HSE06 ΔSCF on r2SCAN geometries gives an In atom (with a share of the trapped electrons; neighbours O at 2.06, 2.22, 2.28 and 2.31 Å; nearest metal Ga at 2.62 Å; 1.58 Å from the defect) at an O vacancy (charge 0; the missing O was bonded to 2 In and 2 Ga; nearest metals In at 1.6 Å, Ga at 2.0 Å, Ga at 2.4 Å, In at 2.6 Å and Zn at 2.9 Å) in amorphous InGaZnO4 (a-InGaZnO4) (remark: not checked against measurements; a learned potential made the glass) an indium 3d core-level binding energy minus its mean value in the film without defects of -0.36 eV.